When Sc2NiSe in Cmcm is calculated with DFT (r2SCAN), the per-atom electron population of the occupied Sc(3d) states is 1.9, the normalized first moment of the occupied Sc 3d projected density of states about E_F is -2.32 eV, the per-atom electron population of the occupied Ni(3d) states is 8.9, the normalized first moment of the occupied Ni 3d projected density of states about E_F is -2.09 eV, the per-atom electron population of the occupied Se(4p) states is 4.8 and the normalized first moment of the occupied Se 4p projected density of states about E_F is -4.60 eV.
When Ag2Au in Cmcm is calculated with DFT (r2SCAN), the C_abs/V of a small sphere in water (400–700 nm) is 39 μm²/μm³ and the C_abs/V of a small sphere in water (700–1350 nm) is 1.1 μm²/μm³.
When La2ScVS6 in P2_1/c is calculated with DFT (r2SCAN), the per-atom electron population of the occupied S(3p) states is 4.8 and the VBM-referenced center of mass of the occupied S 3p partial DOS is -2.75 eV.
We ran DFT (r2SCAN) on GeSi15 in P1 and found that its per-atom electron population of the occupied Ge(4s) states is 1.3, its VBM-referenced center of mass of the occupied Ge 4s partial DOS is -9.29 eV, its per-atom electron population of the occupied Ge(4p) states is 2.8, its VBM-referenced center of mass of the occupied Ge 4p partial DOS is -3.52 eV, its per-atom electron population of the occupied Si(3p) states is 2.8 and its VBM-referenced center of mass of the occupied Si 3p partial DOS is -3.68 eV.